Computed values

Ti3TaN [Pm-3m] | SevenNet-0 (machine-learned potential) | longitudinal sound velocity vl (polycrystalline) 4.893 km/s | aggregate shear-wave velocity VS 2.363 km/s | Debye temperature (elastic) 324.5 K
ordered Hf0.5Zr0.5Ni2Cu3 [Immm] | DFT-PBEsol | longitudinal sound velocity vl (polycrystalline) 5.439 km/s | aggregate shear-wave velocity VS 2.853 km/s | Debye temperature (elastic) 405.6 K
Ti3Cu [Pm-3n] | PET-MAD-S 1.6 (machine-learned potential) | longitudinal sound velocity vl (polycrystalline) 5.953 km/s | aggregate shear-wave velocity VS 3.232 km/s | Debye temperature (elastic) 431.8 K
ordered NaBeAs0.75P0.25 [Imm2] | DFT-HSE06 | longitudinal sound velocity vl (polycrystalline) 5.844 km/s | aggregate shear-wave velocity VS 3.590 km/s | Debye temperature (elastic) 447.4 K
TiNbMn4 [F-43m] | SevenNet-0 (machine-learned potential) | longitudinal sound velocity vl (polycrystalline) 5.572 km/s | aggregate shear-wave velocity VS 1.953 km/s | Debye temperature (elastic) 280.8 K
A15 Mo3Al | PET-OMAD-S (machine-learned potential) | longitudinal sound velocity vl (polycrystalline) 6.790 km/s | aggregate shear-wave velocity VS 3.895 km/s | Debye temperature (elastic) 523.8 K
ordered Ba0.5Sr0.5Cd2ZnAg [Amm2] | DFT-PBEsol | longitudinal sound velocity vl (polycrystalline) 3.144 km/s | aggregate shear-wave velocity VS 1.454 km/s | Debye temperature (elastic) 169.3 K
K2NaH2F [Cm] | DFT-PBEsol | longitudinal sound velocity vl (polycrystalline) 4.649 km/s | aggregate shear-wave velocity VS 2.785 km/s | Debye temperature (elastic) 348.7 K
ordered CsSr0.5Ca0.5H3 [Fm-3m] | PET-MAD-S 1.6 (machine-learned potential) | longitudinal sound velocity vl (polycrystalline) 3.816 km/s | aggregate shear-wave velocity VS 2.431 km/s | Debye temperature (elastic) 287.7 K
Zr2CuB2 [Cmmm] | DFT-PBEsol | longitudinal sound velocity vl (polycrystalline) 6.548 km/s | aggregate shear-wave velocity VS 3.706 km/s | Debye temperature (elastic) 523.5 K
Nb2TaVC2 [Cm] | DFT-PBEsol | longitudinal sound velocity vl (polycrystalline) 6.385 km/s | aggregate shear-wave velocity VS 3.408 km/s | Debye temperature (elastic) 481.9 K
c-BN | DFT-PBEsol | longitudinal sound velocity vl (polycrystalline) 16.06 km/s | aggregate shear-wave velocity VS 10.52 km/s | Debye temperature (elastic) 1902 K; vs measured: longitudinal speed of sound 16000 m/s (zinc blende, orientational average, inelastic X-ray scattering), transverse speed of sound 11200 m/s (zinc blende, orientational average, inelastic X-ray scattering), Debye temperature 1730 K (cubic, zinc blende)
ordered MgSi0.5Ge0.5As2 [I-4] | DFT-r2SCAN | longitudinal sound velocity vl (polycrystalline) 5.183 km/s | aggregate shear-wave velocity VS 2.824 km/s | Debye temperature (elastic) 325.2 K
LiScRhSb [F-43m] | PET-OMAD-S (machine-learned potential) | longitudinal sound velocity vl (polycrystalline) 5.028 km/s | aggregate shear-wave velocity VS 2.685 km/s | Debye temperature (elastic) 353.9 K
BeZnCd2SeTe3 [Amm2] | DFT-PBEsol | longitudinal sound velocity vl (polycrystalline) 3.703 km/s | aggregate shear-wave velocity VS 1.914 km/s | Debye temperature (elastic) 210.6 K
Cu7Ge [Fm-3m] | DFT-HSE06 | longitudinal sound velocity vl (polycrystalline) 4.787 km/s | aggregate shear-wave velocity VS 2.487 km/s | Debye temperature (elastic) 358.8 K
ZnGa2STeSe2 [P1] | DFT-PBEsol | longitudinal sound velocity vl (polycrystalline) 3.822 km/s | aggregate shear-wave velocity VS 2.214 km/s | Debye temperature (elastic) 252.5 K
ordered BaSe0.25S0.5Te0.25 [Pmmm] | DFT-PBEsol | longitudinal sound velocity vl (polycrystalline) 3.811 km/s | aggregate shear-wave velocity VS 2.163 km/s | Debye temperature (elastic) 218.4 K
ordered Mg0.5HgZn0.5BeS3 [Cm] | DFT-PBEsol | longitudinal sound velocity vl (polycrystalline) 4.703 km/s | aggregate shear-wave velocity VS 2.400 km/s | Debye temperature (elastic) 297.1 K
Mn3Ni [Pm-3m] | PET-OMat-S (machine-learned potential) | longitudinal sound velocity vl (polycrystalline) 5.842 km/s | aggregate shear-wave velocity VS 3.320 km/s | Debye temperature (elastic) 489.9 K
Sc3BPb [Pm-3m] | PET-OMAD-S (machine-learned potential) | longitudinal sound velocity vl (polycrystalline) 5.383 km/s | aggregate shear-wave velocity VS 3.402 km/s | Debye temperature (elastic) 411.7 K
SnGe3RuP4 [P1] | DFT-PBEsol | longitudinal sound velocity vl (polycrystalline) 5.966 km/s | aggregate shear-wave velocity VS 3.510 km/s | Debye temperature (elastic) 435.8 K
Sr3MgO [Pm-3m] | SevenNet-l3i5 (machine-learned potential) | longitudinal sound velocity vl (polycrystalline) 4.094 km/s | aggregate shear-wave velocity VS 2.316 km/s | Debye temperature (elastic) 243.9 K
Mo6GeSi [Pm-3] | PET-MAD-S 1.6 (machine-learned potential) | longitudinal sound velocity vl (polycrystalline) 6.381 km/s | aggregate shear-wave velocity VS 3.718 km/s | Debye temperature (elastic) 499.4 K
CsCl-type FeSi | DFT-PBEsol | longitudinal sound velocity vl (polycrystalline) 7.930 km/s | aggregate shear-wave velocity VS 4.299 km/s | Debye temperature (elastic) 658.4 K; vs measured: FeSi (B20, P213): Debye temperature 680 K (from elastic constants)
SrMgIn2 [Fm-3m] | MACE-MPA-0 (machine-learned potential) | longitudinal sound velocity vl (polycrystalline) 2.972 km/s | aggregate shear-wave velocity VS 1.430 km/s | Debye temperature (elastic) 157.7 K
Sr4In6O12Te [I-43m] | MACE-MPA-0 (machine-learned potential) | longitudinal sound velocity vl (polycrystalline) 3.943 km/s | aggregate shear-wave velocity VS 1.318 km/s | Debye temperature (elastic) 154.6 K
Mg4GeSe4S [Cm] | DFT-PBEsol | longitudinal sound velocity vl (polycrystalline) 5.388 km/s | aggregate shear-wave velocity VS 3.174 km/s | Debye temperature (elastic) 385.4 K
MgZr3O [Pm-3m] | DFT (LDA) | longitudinal sound velocity vl (polycrystalline) 5.420 km/s | aggregate shear-wave velocity VS 2.287 km/s | Debye temperature (elastic) 297.6 K
Sc5Cr [Cmmm] | DFT-PBEsol (remark: not the ground state) | longitudinal sound velocity vl (polycrystalline) 5.485 km/s | aggregate shear-wave velocity VS 3.074 km/s | Debye temperature (elastic) 366.1 K
Hg3Al3S3I2Br [P31m] | DFT-r2SCAN | longitudinal sound velocity vl (polycrystalline) 2.479 km/s | aggregate shear-wave velocity VS 1.386 km/s | Debye temperature (elastic) 148.3 K
CsK2TlF4 [Cm] | DFT-PBEsol | longitudinal sound velocity vl (polycrystalline) 2.766 km/s | aggregate shear-wave velocity VS 1.339 km/s | Debye temperature (elastic) 160.1 K